Simulation summary

Crystal & Symmetry & Case & Functional & Result \\
\hline
PtAu$_{3}$ & P$\bar{6}$m2 & - & optPBE-vdW & resistivity times mean free path, ρλ (in the basal plane) 8.140 10⁻¹⁶ Ω m²; resistivity times mean free path, ρλ (along c) 13.36 10⁻¹⁶ Ω m² \\
TaNiTi$_{2}$ & P4/mmm & - & DFT-r2SCAN & resistivity times mean free path, ρλ (in the basal plane) 13.41 10⁻¹⁶ Ω m²; resistivity times mean free path, ρλ (along c) 16.37 10⁻¹⁶ Ω m² \\
Mg$_{2}$NbIn & P4/mmm & - & DFT-r2SCAN & resistivity times mean free path, ρλ (in the basal plane) 21.55 10⁻¹⁶ Ω m²; resistivity times mean free path, ρλ (along c) 21.60 10⁻¹⁶ Ω m² \\
MgLa2Y & I-4m2 & - & DFT-PBEsol & resistivity times mean free path, ρλ (in the basal plane) 13.65 10⁻¹⁶ Ω m²; resistivity times mean free path, ρλ (along c) 15.30 10⁻¹⁶ Ω m²; Poisson's ratio (Hill average) 0.271; longitudinal speed of sound in a polycrystal 3.342 km/s; transverse speed of sound in a polycrystal 1.873 km/s; elastic Debye temperature 198.6 K \\
CuVN$_{2}$ & R$\bar{3}$m & - & DFT-PBEsol & resistivity times mean free path, ρλ (in the basal plane) 20.72 10⁻¹⁶ Ω m²; resistivity times mean free path, ρλ (along c) 16.09 10⁻¹⁶ Ω m² \\
SrPtSb & P$\bar{6}$m2 & - & DFT-r2SCAN & resistivity times mean free path, ρλ (in the basal plane) 13.67 10⁻¹⁶ Ω m²; resistivity times mean free path, ρλ (along c) 27.71 10⁻¹⁶ Ω m² \\
TaW4Ru & P-3m1 & - & DFT-PBEsol & resistivity times mean free path, ρλ (in the basal plane) 11.24 10⁻¹⁶ Ω m²; resistivity times mean free path, ρλ (along c) 7.507 10⁻¹⁶ Ω m²; Poisson's ratio (Hill average) 0.312; longitudinal speed of sound in a polycrystal 5.146 km/s; transverse speed of sound in a polycrystal 2.691 km/s; elastic Debye temperature 358.6 K \\
MgAuZn2 & I4/mmm & - & DFT-r2SCAN & resistivity times mean free path, ρλ (in the basal plane) 12.04 10⁻¹⁶ Ω m²; resistivity times mean free path, ρλ (along c) 17.34 10⁻¹⁶ Ω m² \\
La$_{2}$O & P4/mmm & - & DFT-r2SCAN & resistivity times mean free path, ρλ (in the basal plane) 9.326 10⁻¹⁶ Ω m²; resistivity times mean free path, ρλ (along c) 9.489 10⁻¹⁶ Ω m² \\
Ca2MgSi3 & R-3m & - & DFT-PBEsol & resistivity times mean free path, ρλ (in the basal plane) 11.65 10⁻¹⁶ Ω m²; resistivity times mean free path, ρλ (along c) 34.63 10⁻¹⁶ Ω m²; Poisson's ratio (Hill average) 0.238; longitudinal speed of sound in a polycrystal 6.478 km/s; transverse speed of sound in a polycrystal 3.797 km/s; elastic Debye temperature 466.8 K \\
BaAlCu$_{2}$ & R3m & cell parameters taken from BaMgCu$_{2}$ & DFT-r2SCAN & resistivity times mean free path, ρλ (in the basal plane) 10.86 10⁻¹⁶ Ω m²; resistivity times mean free path, ρλ (along c) 43.33 10⁻¹⁶ Ω m² \\
scandium monotelluride & P$\bar{6}$m2 & - & DFT-r2SCAN & resistivity times mean free path, ρλ (in the basal plane) 11.79 10⁻¹⁶ Ω m²; resistivity times mean free path, ρλ (along c) 13.76 10⁻¹⁶ Ω m² \\
TiVW2 & P4/mmm & - & DFT-PBEsol & resistivity times mean free path, ρλ (in the basal plane) 4.555 10⁻¹⁶ Ω m²; resistivity times mean free path, ρλ (along c) 5.343 10⁻¹⁶ Ω m² \\
HfZrN$_{2}$ & P4/mmm & - & DFT-r2SCAN & resistivity times mean free path, ρλ (in the basal plane) 6.587 10⁻¹⁶ Ω m²; resistivity times mean free path, ρλ (along c) 6.587 10⁻¹⁶ Ω m²; energy relative to the P63/mmc structure 64.57 meV/atom \\
LaPdSi & P6$_{3}$/mmc & - & DFT-PBEsol & resistivity times mean free path, ρλ (in the basal plane) 9.525 10⁻¹⁶ Ω m²; resistivity times mean free path, ρλ (along c) 25.73 10⁻¹⁶ Ω m²; Poisson's ratio (Hill average) 0.358; longitudinal speed of sound in a polycrystal 4.501 km/s; transverse speed of sound in a polycrystal 2.119 km/s; elastic Debye temperature 254.4 K \\
CaPdAgGa & R3m & cell parameters taken from CaPdCuGa & DFT-r2SCAN & resistivity times mean free path, ρλ (in the basal plane) 8.337 10⁻¹⁶ Ω m²; resistivity times mean free path, ρλ (along c) 20.33 10⁻¹⁶ Ω m² \\
TaAu$_{3}$ & I4/mmm & - & DFT-r2SCAN & resistivity times mean free path, ρλ (in the basal plane) 16.26 10⁻¹⁶ Ω m²; resistivity times mean free path, ρλ (along c) 15.73 10⁻¹⁶ Ω m² \\
PdInAgCu & P4mm & - & DFT-PBEsol & resistivity times mean free path, ρλ (in the basal plane) 8.573 10⁻¹⁶ Ω m²; resistivity times mean free path, ρλ (along c) 10.28 10⁻¹⁶ Ω m² \\
ZrRuPdSi$_{2}$ & I$\bar{4}$m2 & - & DFT-PBEsol & resistivity times mean free path, ρλ (in the basal plane) 15.54 10⁻¹⁶ Ω m²; resistivity times mean free path, ρλ (along c) 8.815 10⁻¹⁶ Ω m²; Poisson's ratio (Hill average) 0.295; longitudinal speed of sound in a polycrystal 6.433 km/s; transverse speed of sound in a polycrystal 3.468 km/s; elastic Debye temperature 464.7 K \\
cubic rhenium trioxide & - & +1% [111] uniaxial strain & r2SCAN+D3(BJ)-ATM & resistivity times mean free path, ρλ (in the basal plane) 13.13 10⁻¹⁶ Ω m²; resistivity times mean free path, ρλ (along c) 12.79 10⁻¹⁶ Ω m²; energy relative to the unstrained cell 0.840 meV/atom; uniaxial stress, positive in tension 2.056 GPa \\
molybdenum monoarsenide & P$\bar{6}$m2 & -2% [0001] uniaxial strain & DFT-r2SCAN & resistivity times mean free path, ρλ (in the basal plane) 13.93 10⁻¹⁶ Ω m²; resistivity times mean free path, ρλ (along c) 10.29 10⁻¹⁶ Ω m²; energy relative to the unstrained cell 6.624 meV/atom; uniaxial stress, positive in tension -6.567 GPa \\
Ti2Al & I4/mmm & - & DFT-r2SCAN & resistivity times mean free path, ρλ (in the basal plane) 11.28 10⁻¹⁶ Ω m²; resistivity times mean free path, ρλ (along c) 75.65 10⁻¹⁶ Ω m² \\
LaPdGaSi & R3m & - & DFT-r2SCAN & resistivity times mean free path, ρλ (in the basal plane) 13.90 10⁻¹⁶ Ω m²; resistivity times mean free path, ρλ (along c) 26.38 10⁻¹⁶ Ω m² \\
SrPtZn & P-6m2 & - & DFT-PBEsol & resistivity times mean free path, ρλ (in the basal plane) 14.52 10⁻¹⁶ Ω m²; resistivity times mean free path, ρλ (along c) 25.38 10⁻¹⁶ Ω m²; Poisson's ratio (Hill average) 0.336; longitudinal speed of sound in a polycrystal 3.417 km/s; transverse speed of sound in a polycrystal 1.697 km/s; elastic Debye temperature 199.7 K \\